Computed values

Formula; Symmetry; Functional; Result
Sr2LaNpO6; P21/c; r2SCAN meta-GGA; "minimum neptunium–oxygen bond distance d_min 2.12 Å; minimum lanthanum–oxygen bond distance d_min 2.40 Å; minimum strontium–oxygen bond distance d_min 2.48 Å"
RbFePaO5; C2/c; r2SCAN+U; "energy above hull (E_hull) 162 meV per atom; density 5.46 g/cm³; formation energy with SOC -2.541 eV/atom"
Ba2NiAs3; Fmmm; r2SCAN+rVV10; "main component Vzz of the EFG tensor at Ni 5.06 ×10²¹ V/m²; ηQ(Ni) 0.12; absolute value of the nuclear quadrupole coupling constant of nickel 19.8 MHz; highest pure quadrupole resonance frequency of nickel 9.93 MHz"
KTlBa2F8; P2/m; r2SCAN meta-GGA; "main component Vzz of the EFG tensor at K -2.82 ×10²¹ V/m²; ηQ(K) 0.23; absolute value of the nuclear quadrupole coupling constant of potassium 4.11 MHz; highest pure quadrupole resonance frequency of potassium 2.07 MHz; main component Vzz of the EFG tensor at Tl 22.6 ×10²¹ V/m²; ηQ(Tl) 0.14"
CaMg2Zn9; R-3m; r2SCAN meta-GGA; "width of the hyperbolic frequency range 0.00 eV; average interband ε₂ between 800 and 2500 nm 59"
Mn2TaSe4; P-1; r2SCAN meta-GGA; volume per atom 21.2 A^3/atom
Cd2As3At; C2/c; r2SCAN+rVV10; "Cd 4d orbital occupancy per atom 10; occupied Cd 4d band center relative to the valence band maximum -8.54 eV; As 4s orbital occupancy per atom 1.7; occupied As 4s band center relative to the valence band maximum -10.66 eV; As 4p orbital occupancy per atom 3.7; occupied As 4p band center relative to the valence band maximum -2.87 eV"
In7IrVO8; F-43m; r2SCAN meta-GGA; "V 3d orbital occupancy per atom 3.0; occupied V 3d band center relative to the valence band maximum -4.28 eV; O 2p orbital occupancy per atom 4.9; occupied O 2p band center relative to the valence band maximum -4.95 eV"
MgNiCo5O12; P1; r2SCAN+U+rVV10; conduction-band effective mass 16.00 m_0
Ag2AuTe2; C2/m; r2SCAN+rVV10; "Fermi-level DOS projected onto Ag 4d orbitals (per eV per Ag atom) 0.034; Fermi-level DOS projected onto Au 5d orbitals (per eV per Au atom) 0.17; Fermi-level DOS projected onto Te 5s orbitals (per eV per Te atom) 0.016; Fermi-level DOS projected onto Te 5p orbitals (per eV per Te atom) 0.39"
La2Ru3Ge5; Ibam; r2SCAN meta-GGA; "main component Vzz of the EFG tensor at La 4.03 ×10²¹ V/m²; ηQ(La) 0.85; absolute value of the nuclear quadrupole coupling constant of lanthanum 20.1 MHz; highest pure quadrupole resonance frequency of lanthanum 3.97 MHz"
RbTl3Pa2Se6; C2/m; r2SCAN+rVV10; Pa spin moment magnitude (with SOC) 0.84 Bohr magnetons
Ni3VSe3S; R3m; r2SCAN meta-GGA; DOS at the Fermi level 0.35 per eV per atom
PrCrB4; Pbam; r2SCAN meta-GGA; "average Pr Bader charge 1.60 e; average Cr Bader charge 0.91 e; average B Bader charge -0.63 e"
ZrTiRh2Bi2; Pm; r2SCAN meta-GGA; "average Zr Bader charge 1.61 e; average Ti Bader charge 1.43 e; average Rh Bader charge -1.30 e; average Bi Bader charge -0.22 e"
TiMoSi; Pnma; r2SCAN meta-GGA; "ε′(633 nm) 6.7; imaginary part of the dielectric constant at a wavelength of 633 nm 28"